## amorphous SiO2 with 4.1 × 10¹⁴ F atoms/cm², etch step (*O)2SiF2 + HF(g) → (*O)SiF3 + *OH (HF breaking the Si-O back bond), Si site, starting coordination 2 F (1.56, 1.58 Å) + 2 O (1.60, 1.61 Å), rupture of the 1.61 Å bond, lateral cell area 1.45 nm²
r2SCAN+rVV10 results
remark: one patch of a glass that a learned potential made; one site of one small amorphous model; the surface is metastable, as it has a lower form; charges from the smooth valence density
Bader charge of the reacting O atom at the transition state: -1.56 e
Bader charge of the reacting Si atom at the transition state: 3.28 e
Bader charge of the reacting F atom at the transition state: -0.79 e
Bader charge of the reacting H atom at the transition state: 0.70 e

## cubic Li2AgPb (F-43m, #216), relaxed using the r2SCAN functional
r2SCAN + spin-orbit coupling + Boltzmann transport with a constant relaxation time results
remark: the same calculation in r2SCAN missed its lab check on Hall coefficients for a constant mean free path
ordinary RH (295 K, B → 0): 2.21 ×10⁻¹⁰ m³/C

## aqueous-phase scission of the silicon–oxygen bond in Si(OSiH3)(OH)2-OSiH3 (a molecular model for SiO2) by HF, with 4 extra explicit water molecules and 1 M etchant, via an associative route
ωB97M-V/C-PCM//B3LYP-D4 results
remark: this method missed its lab check
largest free energy barrier at 25 °C measured from the reactants or any preceding minimum: 69.3 kJ mol⁻¹
log₁₀(k_TST/s⁻¹) per bond (25 °C, [etchant] = 1 M): 0.6

## Si atom adsorbed on the Si-terminated C40-NbSi2(10-11) surface, lowest-energy displacement pattern found for the top atoms in the termination's own unit cell
PBEsol results
remark: not checked against measurements; this form of the face wouldn't be stable in equilibrium
effective formation energy at 300 °C relative to the stoichiometric bulk crystal: -0.03 eV

## CH3OH* dissociation to CH3O* + H* on Ni-terminated δ-Ni2Si(100) (cell axes ordered b < a < c)
r2SCAN+rVV10//rev-vdW-DF2 results
remark: not checked against measurements
reaction energy with each species adsorbed separately: -0.32 eV

## diamond cubic Si, oxygen at an interstitial site complexed with substitutional platinum, charge +1, spin 1/2, about Cs symmetry, nucleus: Si with 3 Si at 2.36 to 2.39 Å and 1 Pt at 2.37 Å, 2.37 Å from the atom with the most spin, mean of 2 alike
r2SCAN on HSE06 geometries results
remark: probably depends on the cell's size; the isotropic part lacks core polarization
isotropic HFCC of ²⁹Si: -14.0 MHz
anisotropic ²⁹Si hyperfine constant b (A∥ = a + 2b): -8.00 MHz

## Mo(110)-(2×1) with 0.5 ML of O in threefold hollow sites, surface Mo atom (bonded to O and 10 Mo, and to Cl of the adsorbate; 1.1 Å below the adsorbate-free surface's top heavy atom; one of 5 alike) beside reacted MoCl5 (split into Cl4Mo (on Mo and O) and Cl (on Mo)), adsorbed at an areal density of 0.89/nm²
RPBE ΔSCF on r2SCAN+rVV10 geometries results
remark: its lab check passed, but had no case like this; other products may be lower
BE(Mo 3d5/2) relative to the Fermi edge with single-line experimental calibration: 228.07 eV
Mo 3d5/2 binding energy shift relative to the substrate peak: 0.17 eV

## N at the coincidence interface of Rh(111) with O-terminated α-quartz SiO2(0001), one solute atom per 0.81 nm², matched at 13:4 surface cells, rotated by 13.9°, SiO2 strained by -1.5% and -1.5%
RPBE results
remark: not checked against measurements; an idealized interface, with no sites tried inside the SiO2
E_seg at the most stable segregation site, relative to an interstitial site in bulk Rh (negative if bound): -0.92 eV

## an N vacancy near the interface of Si2N2O on Si(001), 2.6 Å into the amorphous Si2N2O from interface 2, at a site bonded to 3 Si
HSE06 results
remark: one site in one model; the defect moves or rebonds away from this site; a lower state of another sort isn't counted; this method missed its lab check; includes rebonding
ΔQ (+1/0): 12.9 amu^½ Å

## β-Si3N4(0001) bearing 6.0 NH2 groups and 6.0 NH groups per nm², reaction N-H* + SiH(NMe2)3 → N-Si(NMe2)3* + H2 (first ligand exchange), cell cross-section 1.50 nm² parallel to the surface
r2SCAN+rVV10 results
remark: this method missed its lab check on barriers
activation barrier relative to the adsorbed state: 1.96 eV
TS energy vs. separated reactants: 1.33 eV
reverse barrier height with respect to the products in their adsorbed state: 1.50 eV

## polar o-HfO2 (Pca21) with 12.5% Al on the cation sublattice in adjacent-site clusters and 3.12% compensating vacancies on the O sublattice, fully relaxed Hf28Al4O62 supercell, single-domain, x_1 along the long axis and x_3 along P, with P referenced to fluorite
r2SCAN+rVV10 results
remark: not checked against measurements
piezoelectric tensor element e33: -1.50 C/m²
piezoelectric tensor element e31: -1.48 C/m²
piezoelectric tensor element e32: -1.10 C/m²
piezoelectric tensor element e15: -0.24 C/m²
piezoelectric tensor element e24: 0.46 C/m²

## reaction Ru(dmbd)* → Ru(CH3C(CH2)C(CH2)CH2)* + H* on Ru/Si-terminated CsCl-type RuSi(110), dmbd: 2,3-dimethylbutadiene
RPBE//rev-vdW-DF2 results
remark: this method puts whole depositions too far uphill
reaction energy with each species adsorbed separately: 0.77 eV

## H2SO4-promoted Si–N hydrolysis of the silicon nitride model cluster Si(NHSiH3)2(OH)-NHSiH3 in water, microsolvated by 3 additional H2O, c(preassociated etchant) = 1 mol/L, competing associative path, not the lowest path found
ωB97M-V/SMD//B3LYP-D4 results
remark: this method missed its lab check; ωB97M-V's Si-N barriers are far below those from measured etch rates
largest free energy barrier at 25 °C measured from the reactants or any preceding minimum: 32.3 kJ mol⁻¹

## zincblende BN, substitutional carbon impurity at the nitrogen site, charge +1, atom: N with 4 B at 1.51 to 1.62 Å, 2.6 Å from the defect
r2SCAN results
QTAIM atomic charge of N in the ground state: -2.14 e
change in N Bader charge relative to the perfect crystal: 0.05 e

## Pca2₁ HfO2 with 6.25% Ce on the cation sites, film orientation (111), biaxial strain 0%, one Hf30Ce2O64 SQS, switching path: uniform, via Pbcm, oxygen through the cation planes
PBEsol results
remark: the same calculation in r2SCAN+rVV10 missed its lab check; real films switch at far lower fields
forward-switching intrinsic Ec, from the steepest gradient of the energy–polarization path: 17.9 MV/cm
ideal coercive field from the steepest point of the switching energy profile, backward: 18.0 MV/cm

## low-density non-crystalline InGaZnO4 (mass density 5.24 g/cm³), Ga atom (neighbours O at 1.91, 1.92, 1.95 and 2.12 Å; H at 1.57 Å; nearest metal Zn at 2.89 Å; 1.57 Å from the defect) at an O vacancy holding one H (charge -1; as H on metal; the missing O was bonded to 2 Ga and 1 Zn; nearest metals Zn at 1.5 Å, Ga at 1.7 Å, Ga at 2.1 Å, In at 3.3 Å and In at 3.8 Å)
LAK on r2SCAN geometries results
remark: such values missed their lab check; a learned potential made the glass; metals trap two of the electrons, and in HSE06 such forms are almost never as stable as charge +1
⁷¹Ga NMR quadrupolar coupling parameter C_Q: -17.3 MHz
η (EFG): 0.60

## amorphous In-Ga-Zn oxide (In:Ga:Zn = 2:1:1), Ga atom (neighbours O at 1.88, 1.92, 1.97 and 1.98 Å; H at 1.78 Å; nearest metal Zn at 3.04 Å; 1.78 Å from the defect) at interstitial H (charge -1; as H on metal; nearest metals Ga at 1.8 Å, In at 2.0 Å, Zn at 2.5 Å, In at 3.1 Å and Ga at 3.2 Å)
HSE06 ΔSCF on r2SCAN geometries results
remark: not checked against measurements; a learned potential made the glass; usually not the lowest form at this charge; without the cell's charged background, about 0.2 eV higher per unit of positive charge
Ga 2p binding energy relative to the average for gallium in the defect-free film: 0.02 eV

## an isolated pair of neutral K and Te atoms, lowest electronic state found
scalar-relativistic r2SCAN results
highest occupied one-electron energy level at an internuclear separation of 0.25 Å: -2.62 eV
highest occupied one-electron energy level at an internuclear separation of 0.3 Å: -3.75 eV
highest occupied one-electron energy level at an internuclear separation of 0.35 Å: -3.79 eV
highest occupied one-electron energy level at an internuclear separation of 0.4 Å: -3.17 eV
highest occupied one-electron energy level at an internuclear separation of 0.45 Å: -3.14 eV
highest occupied one-electron energy level at an internuclear separation of 0.5 Å: -3.31 eV

## W substituting for one Si atom at a depth of 1.4 Å in Si-terminated RhSi(011) (MnP structure), lattice constants ordered b < a < c
BEEF-vdW on rescaled rev-vdW-DF2 geometries results
remark: the same calculation in rev-vdW-DF2 missed its lab check on pure metals; a whole plane shifted sideways, so it may depend on the slab's size; reference state: a whole plane shifted sideways, so it may depend on the slab's size
energy change on moving the impurity to this site from an equivalent site 4.2 Å below the surface: -0.21 eV

## rearranged form of fluorinated β-Ga2O3(010), with terminal F and bridging F, after adsorbing 0.7 HF per nm², removal of one surface atom as GaF3(g), 1.37 nm² cell
r2SCAN+rVV10 results
remark: not checked against measurements; a rebuilt layer, which a real surface needn't reach; an upper bound
lowest removal energy found among the sites, with any ligands supplied by the surface: 4.12 eV

## gas-phase oxidative addition Rh(C2H4)(acac) + CH3CH2I → Rh(C2H4)(C2H5)(acac)I, acac: acetylacetonate
ωB97X-D3(BJ) results
reaction entropy change ΔS at 298 K and a pressure of 1 bar: -188.9 J/(mol K)
ZPE contribution to the enthalpy of reaction: 7.2 kJ mol⁻¹

## NEt3 adsorbed on bare monoclinic WO3(001), coverage 0.92 per nm², intact
HSE06-D3//r2SCAN+rVV10 results
adsorption energy, negative when adsorption is favourable: -0.96 eV

## cubic CdTe (F-43m, #216), interstitial Cl at the Cd core of the 30° Shockley partial, Burgers vector 1/6⟨112⟩, line along ⟨110⟩, glide plane (111), core structure: glide set, unreconstructed, one defect per 18.5 Å of line
dielectric-dependent r2SCAN hybrid on r2SCAN geometries results
remark: the same calculation in r2SCAN missed its lab check in Si; includes the potential of a charged line, which depends on the cell
defect–dislocation binding energy for q = -1, positive for attraction: 1.47 eV

## gaseous PtCl(CO)2⁻, anion of: dicarbonylchloroplatinum
ωB97M-V//ωB97X-D3(BJ) results
multiplicity of the electronic ground state: 1